First-principles data

Compound; System; Functional; Remark; Decadic logarithm of the reactive sticking coefficient at 300 °C in the absence of blocking by the layer
the reaction HCHO* → HCO* + H* on Mo(110) precovered with 12.5 CO per nm²; 1.12 nm² cell; harmonic transition-state theory on rev-vdW-DF2; "this method missed its lab check on clean surfaces' barriers; the barrier may be too high, as the path starts above the reactants' lowest state; any barrier to entering the layer is left out"; -0.4